{"formula": "interstitial O in the Cu(111) subsurface", "case": "O coverage 5.9 atoms/nm² (3 per cell), most weakly bound atom at its most stable subsurface site within 2.15 Å of the surface, the rest staying adsorbed", "xc": "r²SCAN+rVV10 on rescaled rev-vdW-DF2 geometries", "remark": "the same calculation in rev-vdW-DF2 missed its lab check on pure metals; a host atom moved far off its site", "energy with respect to surface-adsorbed O [eV]": 0.90}
{"formula": "O absorbed interstitially just beneath the Al3Sc(111) surface with Al/Sc termination", "case": "adsorbate density 10.3 O nm⁻² (9/cell), lowest-energy position of the weakest-bound atom for depths from 2.15 to 4.3 Å, remaining adsorbates on the surface", "xc": "r²SCAN+rVV10 on rescaled rev-vdW-DF2 geometries", "remark": "the same calculation in rev-vdW-DF2 missed its lab check on pure metals; the layer reconstructs the surface, and other reconstructions may be lower", "energy with respect to surface-adsorbed O [eV]": 1.28}